At the DFT-PBE level, a Hg substitutional on Tl in cubic Tl2SiF6 in #225 (1-in-8 replacement) shows a calculated max. energy gap near EF of 3.192 eV and a calculated HOMO-LUMO energy gap ΔEHL of 0.404 eV.
At the DFT (LDA) level, rhombohedral MgCdSn2O6 in #146 shows a calculated max. energy gap near EF of 1.614 eV and a calculated HOMO-LUMO energy gap ΔEHL of 1.614 eV.
According to B3LYP, Pd substituting for Li in ferroelectric LiTaO3 in R3c (1 in 8) (remark: doubtful) has a calculated max. energy gap near EF of 1.585 eV. Experimentally, undoped LiTaO3 (R3c) has a band gap of 4.7 eV.
At the DFT-r2SCAN level, a neutral Pt-site vacancy in orthorhombic Rb2PtS2 in #71 (35-atom simulation cell) shows a calculated max. energy gap near EF of 1.426 eV and a calculated HOMO-LUMO energy gap ΔEHL of 0.000 eV.